Computed values

bare Si(100), with buckled dimers (p(2×2)), surface Si atom (bonded to 3 Si, and to Si of the adsorbate; 0.4 Å below the adsorbate-free surface's top heavy atom) beside reacted SiI4 (split into I2Si (on Si) and 2 × I (on Si)), coverage 0.85 per nm² by r²SCAN ΔSCF on r²SCAN+rVV10 geometries (remark: its lab check passed, but had no case like this; other products may be lower) => Si 2p3/2 XPS peak position on a binding-energy scale zeroed at the adsorbate-free surface's vacuum level and calibrated with one measured line 104.09 eV, Si 2p3/2 CLS relative to the substrate component -0.15 eV, Si 2p3/2 initial-state shift vs. the substrate line -0.15 eV, final-state contribution to the Si 2p3/2 core-level shift relative to the substrate peak 0.00 eV
dehydrated a-SiO2 (strained, exposed Si sites, 1.4 free OH nm⁻²), surface Si atom (bonded to 3 O, and to C of the adsorbate; 1.4 Å below the adsorbate-free surface's top heavy atom) beside reacted AlMe2Cl (split into CH3AlCl (on O) and CH3 (on Si)), θ = 0.69 nm⁻² by HSE06 ΔSCF on r²SCAN+rVV10 geometries (remark: its lab check passed, but had no case like this; one small patch, and a learned potential made the glass; the surface is metastable, as it has a lower form; other products may be lower) => Si 2p3/2 XPS peak position on a binding-energy scale zeroed at the adsorbate-free surface's vacuum level and calibrated with one measured line 108.52 eV, Si 2p3/2 CLS relative to the substrate component -0.33 eV